{"compound": "hexagonal intermetallic BaTl2", "space_group": "P63/mmc", "method": "r²SCAN+rVV10, for the best-conducting or the mean polarisation", "remark": "above a zero of ε1 at 0.35 eV that is too damped to count", "lowest plasmon energy for the most conductive or the average polarisation [eV]": 8.69}
{"compound": "tetragonal LiHg2AsI2", "space_group": "I-42d", "method": "r²SCAN+rVV10", "calculated electronic band gap [eV]": 1.14}
{"compound": "1T-GeI2", "method": "r²SCAN+rVV10", "electron density-of-states effective mass [m_e]": 0.42, "lightest principal electron mass [m_e]": 0.25, "heaviest principal electron mass [m_e]": 1.60, "vertical energy gap from the conduction band edge to the next band up [eV]": 0.46, "valence-band DOS effective mass [m_e]": 5.01, "lowest hole effective mass in any crystal direction [m_e]": 1.02}
{"compound": "orthorhombic TiO(C2O4)", "space_group": "Imm2", "method": "r²SCAN+rVV10", "magnetization M [Bohr magnetons per atom]": 0.00}
{"compound": "cubic intermetallic Pd6CdPb", "space_group": "Fm-3m", "method": "DFT-PBEsol", "enthalpy of formation [eV per atom]": -0.27}
{"compound": "Zr3Po3Cl14", "space_group": "P2", "method": "HSE06+D3", "calculated electronic band gap [eV]": 1.81}
{"compound": "cubic intermetallic BaBi3", "space_group": "Pm-3m", "method": "r²SCAN+rVV10", "width of the photon-energy range with indefinite permittivity [eV]": 0.00, "C*": 5, "lightness in CIE L*a*b* colour space": 88, "CIE a*": 1, "CIE 1976 colour parameter b*": 5, "lowest plasma energy Ep over electric-field directions [eV]": 6.28}
{"compound": "trigonal yttrium cadmium gallium sulfide YCd2GaS4", "space_group": "P-3m1", "method": "hybrid DFT (HSE06)", "calculated electronic band gap [eV]": 1.73}
{"compound": "hexagonal zirconium lead germanide Zr5Pb3Ge", "space_group": "P63/mcm", "method": "PBEsol, at 300 K with vibrations", "PBEsol volume at 300 K including vibrational effects [Å³/atom]": 21.76}
{"compound": "K2AgAs", "space_group": "Cmcm", "method": "r²SCAN+rVV10 with independent particles and r²SCAN+rVV10's gap, where absorption reaches 1 per μm", "remark": "by direct transitions alone, 0.36 eV above the indirect gap", "optical absorption edge taken at α = 1 μm⁻¹ [eV]": 1.83}
{"compound": "BaSrNp2N6", "space_group": "I222", "method": "DFT (r2SCAN)", "crystal density [g cm⁻³]": 8.43, "E_compound − E_competing phases [meV atom⁻¹]": 18, "cohesive energy (E_coh) [eV per atom]": 5.29}
{"compound": "Li6ZnSi3", "space_group": "P-6m2", "method": "r²SCAN+rVV10", "atomic volume [Å³/atom]": 16.1}
{"compound": "tetragonal sodium thallium fluoride NaTlF4", "space_group": "I41/amd", "method": "hybrid DFT (HSE06)", "calculated electronic band gap [eV]": 4.05}
{"compound": "orthorhombic lithium nickel hydride Li2NiH5", "space_group": "Imm2", "method": "DFT-PBEsol", "magnetization M [Bohr magnetons per atom]": 0.00}
{"compound": "CaAuZn", "space_group": "Pnma", "method": "r²SCAN+rVV10, for the best-conducting or the mean polarisation", "remark": "above a zero of ε1 at 3.96 eV that is too damped to count", "lowest plasmon energy for the most conductive or the average polarisation [eV]": 8.84}
{"compound": "PdZn2Al", "space_group": "F-43m", "method": "DFT-PBEsol", "enthalpy of formation [eV per atom]": -0.35}
{"compound": "NaNi2Ge2", "space_group": "I4/mmm", "method": "DFT-PBE", "enthalpy of formation [eV per atom]": -0.23}
{"compound": "Rb2KGe3Cl9", "space_group": "P21/m", "method": "r²SCAN+rVV10", "magnetization M [Bohr magnetons per atom]": 0.00}
{"compound": "zinc-blende SiP", "method": "DFT (r2SCAN)", "enthalpy of formation [eV per atom]": 0.24, "measured": "SiP (Cmc21): formation enthalpy = -61.9 kJ/mol (298 K)"}
{"compound": "trigonal Si2PF11", "space_group": "P3m1", "method": "r²SCAN+rVV10", "atomic volume [Å³/atom]": 15.4}
{"compound": "orthorhombic Cs3SbSe4", "space_group": "Cmc21", "method": "r²SCAN+rVV10", "Raman shift of the most intense peak [cm-1]": 204, "Raman efficiency of the most intense line above 50 cm⁻¹ [10⁻⁹ per cm and steradian]": 1187.0, "differential Raman cross-section per unit volume summed over all non-LO lines above 50 cm⁻¹ [10⁻⁹ per cm and steradian]": 2551.8, "area of the most intense Raman band as a percentage of the total spectral area [%]": 47, "maximum phonon frequency ω_max at the Gamma point (no NAC) [cm-1]": 253}
{"compound": "rhombohedral Hf4CN3", "space_group": "R-3m", "method": "DFT-PBEsol", "crystal density [g cm⁻³]": 13.70, "DOS at EF [per eV per atom]": 0.27}
{"compound": "tetragonal sodium thallium sulfide NaTlS2", "space_group": "I4/mcm", "method": "DFT (r2SCAN)", "enthalpy of formation [eV per atom]": -0.65}
{"compound": "tetragonal calcium iridium hydride Ca2IrH4", "space_group": "I4/mmm", "method": "DFT (r2SCAN)", "ρ(300 K) [μΩ cm]": 33.0}
{"compound": "tetragonal BeAl2Po4", "space_group": "I-4", "method": "r²SCAN+rVV10", "magnetization M [Bohr magnetons per atom]": 0.00}
{"compound": "AgPd2S3", "space_group": "P-3m1", "method": "DFT (r2SCAN)", "enthalpy of formation [eV per atom]": -0.32}
{"compound": "orthorhombic KSnAsTe", "space_group": "Pca21", "method": "DFT (r2SCAN)", "crystal density [g cm⁻³]": 4.08, "E_compound − E_competing phases [meV atom⁻¹]": 36, "cohesive energy (E_coh) [eV per atom]": 2.89}
{"compound": "RhBr3", "space_group": "C2/m", "method": "r²SCAN+rVV10", "interlayer sliding barrier [meV/Å²]": 1.14, "sliding energy barrier (higher value if there are two interlayer gaps) [meV/Å²]": 1.14}
{"compound": "marcasite FeS2", "method": "r²SCAN+rVV10, from the elastic constants", "polycrystalline longitudinal sound velocity [km/s]": 8.35, "vt (polycrystal) [km/s]": 5.29, "Debye temperature θD calculated from elastic constants [K]": 727, "measured": "FeS2 (Pa-3): Debye temperature = 645 K (from Debye-type fit to thermal expansion); FeS2 (pyrite, Pa-3): longitudinal speed of sound = 8.1 km/s, transverse speed of sound = 5.18 km/s (isotropic polycrystalline average)"}
{"compound": "Sr3NiC6", "space_group": "P63/m", "system": "temperature: 300", "method": "Boltzmann equation in PET-OMat, on a structure that the potential relaxed and DFT didn't", "orientationally averaged κph at T = 300 K from the BTE with MLIP force constants [W/(m·K)]": 2.23, "lattice thermal conductivity (LTC) along the highest-LTC direction, MLFF-based BTE, 300 K [W/(m·K)]": 2.82, "lowest directional lattice thermal conductivity at 300 K from the Boltzmann transport equation with a machine-learning interatomic potential [W/(m·K)]": 1.93, "lattice thermal conductivity anisotropy ratio κ_max/κ_min at 300 K (BTE, machine-learned potential)": 1.46, "direction-averaged LTC in the isotopically pure limit at 300 K (MLP-based phonon BTE) [W/(m·K)]": 2.24, "MLIP-BTE average phonon linewidth normalized by frequency at 300 K [%]": 7.6}
{"compound": "double perovskite Cs2NaYI6", "method": "DFT (r2SCAN)", "crystal density [g cm⁻³]": 4.10, "E_compound − E_competing phases [meV atom⁻¹]": 5, "cohesive energy (E_coh) [eV per atom]": 3.11}
{"compound": "tetragonal CaHI", "space_group": "P4/nmm", "method": "a calculation of effective masses (r²SCAN on HSE06+D3's structure, without spin-orbit coupling)", "lowest hole effective mass in any crystal direction [m_e]": 0.30, "mh* along the heaviest direction [m_e]": 1.80, "vertical energy spacing from the valence band edge to the next band below [eV]": 0.58, "minimum energy separation to the next conduction band for states near the CBM [eV]": 0.00, "closest approach in energy of the top valence band to the next lower band around the VBM [eV]": 0.48}